First-principles data

Formula & Space group & Case & Method & Remark & E(−/0) - E_VBM [eV] & E_CBM - E(−/0) [eV] \\
\hline
zincblende GaAs & #216 & Pt-for-Ga substitution, net spin 1 μB at charge 0 and 0 μB at charge -1 & DFT-HSE06 & the spin is unsure & 0.70 & 0.65 \\